## orthorhombic Cs2NiBi2 (Cmcm, No. 63)
PBE results
maximum spin magnetic moment on a single atom: 0.000 Bohr magnetons

## trigonal NbWMo (P3m1, No. 156), at a pressure of 4 GPa
PBE results
theoretical band gap: 0.00 eV

## orthorhombic Sn2SiGeO8 (Immm, No. 71), under biaxial strain of +3% in the (001) plane, other dimensions fixed
PBE0@PBE results
theoretical minimum vertical band gap: 2.717 eV

## CsPbI3 (Pm-3m), on the lattice of CsPbBr3
r2SCAN+D3(BJ) results
harmonic average of the effective mass of holes over crystal directions: 0.056 mₑ